Calculated properties

Crystal  Space group  Method  RPA formation energy per H atom [eV]
monoclinic calcium magnesium hydride (Ca6Mg7H26)  C2/m, #12  derived from the RPA on formation and cohesion (on r2SCAN's orbitals)  -0.623
epsilon-TiH2  I4/mmm  derived from the RPA on formation and cohesion (on r2SCAN's orbitals)  -0.672
orthorhombic calcium lanthanum hydride (CaLa2H8)  Immm, #71  derived from the RPA on formation and cohesion (on r2SCAN's orbitals)  -0.847